Calculated properties

B3LYP-D4/C-PCM gives neutral Ge–O bond hydrolysis in Ge(OH)<sub>3</sub>–OGe(OH)<sub>3</sub> (GeO<sub>2</sub> cluster model) in water (6 further explicit waters, in pure water, associative path) (remark: this method missed its lab check) a Gibbs free energy at 25 °C of the upper point relative to the lower point (points taken from the ωB97M-V barrier) of 19.3 kJ/mol. B3LYP-D4/C-PCM predicts that Si-H scission in Si(CH<sub>3</sub>)<sub>3</sub>-H, a cluster model of hydrogen-rich SiC or SiCO, by OH⁻ in water (3 further explicit waters, etchant at 1 mol/L, associative path) (remark: this method missed its lab check) has a Gibbs free energy at 25 °C of the upper point relative to the lower point (points taken from the ωB97M-V barrier) of 98.2 kJ/mol. B3LYP-D4/C-PCM predicts that the rupture of the Nb–N bond of NbO(OH)₂-NHNbO(OH)₂ (a molecular model of the oxidised surface of niobium nitride) by the OH⁻ anion in water (3 further explicit waters, etchant at 1 mol/L, hydrolysis) (remark: this method missed its lab check; the metal has fewer neighbors than in many solids, so may react far more easily than its film; the metal may hold too few waters; ωB97M-V's barriers on metals are below measured ones; forms with a further bridge, which can be much lower, were left out) has a Gibbs free energy at 25 °C of the upper point relative to the lower point (points taken from the ωB97M-V barrier) of 32.8 kJ/mol. B3LYP-D4/C-PCM gives the cleavage by F⁻ with NH<sub>4</sub>⁺ of the Si–O bond of Si(NH<sub>2</sub>)<sub>2</sub>(OH)–OSiH<sub>3</sub>, a silicon oxynitride cluster, in aqueous medium (3 further explicit waters, etchant at 1 mol/L, its parts already together, associative path) (remark: this method missed its lab check; probably overstates the barrier, as another protonated group would leave first) a Gibbs free energy at 25 °C of the upper point relative to the lower point (points taken from the ωB97M-V barrier) of 52.5 kJ/mol. B3LYP-D4/C-PCM predicts that aqueous-phase Si–Cl bond cleavage by H2O in a Si(SiH<sub>3</sub>)<sub>3</sub>–Cl cluster representing silicon after halogen etching (no further explicit waters, etchant at 1 mol/L, direct path with no adduct) (remark: this method missed its lab check) has a Gibbs free energy at 25 °C of the upper point relative to the lower point (points taken from the ωB97M-V barrier) of 116.0 kJ/mol. B3LYP-D4/C-PCM predicts that Ge-H bond cleavage in GeH(SiH<sub>3</sub>)<sub>2</sub>-H, a SiGe cluster model, by aqueous HF with H<sub>3</sub>O⁺ (3 further explicit waters, etchant at 1 mol/L, its parts already together, direct path with no adduct) (remark: this method missed its lab check; ωB97M-V's barriers for Ge and SiGe are far above those from measured etch rates) has a Gibbs free energy at 25 °C of the upper point relative to the lower point (points taken from the ωB97M-V barrier) of 134.2 kJ/mol. B3LYP-D4/C-PCM gives OH⁻-mediated Sc–O bond cleavage in the Sc(OH)<sub>2</sub>(H<sub>2</sub>O)-OSi(OH)<sub>3</sub> cluster model of scandium silicate in aqueous solution (3 further explicit waters, etchant at 1 mol/L, hydrolysis) (remark: this method missed its lab check; the metal has fewer neighbors than in many solids, so may react far more easily than its film; the metal may hold too few waters; ωB97M-V's barriers on metals are below measured ones; forms with a further bridge, which can be much lower, were left out) a Gibbs free energy at 25 °C of the upper point relative to the lower point (points taken from the ωB97M-V barrier) of 38.4 kJ/mol. B3LYP-D4/C-PCM predicts that the SiON wet-etch step in which H<sub>3</sub>PO<sub>4</sub> and H<sub>3</sub>O⁺ jointly cleave the Si-O bond of the model cluster Si(NH<sub>2</sub>)<sub>2</sub>(OH)-OSiH<sub>3</sub> in water (3 further explicit waters, etchant at 1 mol/L, its parts already together, associative path) (remark: this method missed its lab check; probably overstates the barrier, as another protonated group would leave first) has a Gibbs free energy at 25 °C of the upper point relative to the lower point (points taken from the ωB97M-V barrier) of 59.0 kJ/mol. B3LYP-D4/C-PCM predicts that the aqueous cleavage of the Al-N bond of AlF2(H2O)-NHAl(OH)2(H2O) (a cluster model of AlN) by HF2⁻ (3 further explicit waters, etchant at 1 mol/L, a path on which the metal first binds the new group) (remark: this method missed its lab check; the metal has fewer neighbors than in many solids, so may react far more easily than its film; the metal may hold too few waters; ωB97M-V's barriers on metals are below measured ones; forms with a further bridge, which can be much lower, were left out) has a Gibbs free energy at 25 °C of the upper point relative to the lower point (points taken from the ωB97M-V barrier) of 39.1 kJ/mol. B3LYP-D4/C-PCM predicts that the aqueous cleavage of the Si-O bond of Si(OH)-O at a corner of the cube Si8O12, whose other corners bear H (a cluster model of SiO2) by HF2⁻ (3 further explicit waters, etchant at 1 mol/L, associative path) (remark: this method missed its lab check) has a Gibbs free energy at 25 °C of the upper point relative to the lower point (points taken from the ωB97M-V barrier) of 53.3 kJ/mol. B3LYP-D4/C-PCM predicts that the aqueous cleavage of the Si-H bond of SiH2(CH3)-H (a cluster model of hydrogen-rich SiC or SiCO) by HF2⁻ (3 further explicit waters, etchant at 1 mol/L, associative path) (remark: this method missed its lab check) has a Gibbs free energy at 25 °C of the upper point relative to the lower point (points taken from the ωB97M-V barrier) of 90.8 kJ/mol. B3LYP-D4/C-PCM gives the aqueous cleavage of the Ge-Si bond of GeH2(SiH3)-SiH3 (a cluster model of SiGe) by HF (2 further explicit waters, etchant at 1 mol/L, direct path with no adduct) (remark: this method missed its lab check; ωB97M-V's barriers for Ge and SiGe are far above those from measured etch rates) a Gibbs free energy at 25 °C of the upper point relative to the lower point (points taken from the ωB97M-V barrier) of 199.7 kJ/mol.